DFT results

crystal  case  method  remark  initial-state In 1s binding-energy shift (relative to its element's mean in the defect-free film) [eV]  initial-state In 1s binding-energy shift (relative to the same atom without the defect) [eV]
non-crystalline InGaZnO4  In atom (with a share of the trapped electrons; neighbours O at 2.16, 2.18 and 2.32 Å; H at 2.12 Å; nearest metal Zn at 2.63 Å; 1.94 Å from the defect) at an O vacancy holding one H (charge -1; as H on metal; the missing O was bonded to 2 In and 1 Zn; nearest metals In at 1.9 Å, Zn at 2.2 Å, In at 2.2 Å, Ga at 3.3 Å and Ga at 3.6 Å)  DFT (r2SCAN)  not checked against measurements; a learned potential made the glass; it may ionize in a larger cell; metals trap two of the electrons, and in HSE06 such forms are almost never as stable as charge +1; includes a lasting rearrangement of the glass; without the cell's charged background, about 0.2 eV higher per unit of positive charge; with the core hole its sign may differ  0.15  0.28